DFT results

We ran r2SCAN on TlBaMg3V3O12 (No. 74) and found that its ρ is 4.70 g/cc, its signed distance to the hull of all other phases (positive above) is 22 meV per atom and its energy of cohesion is 5.61 eV atom⁻¹.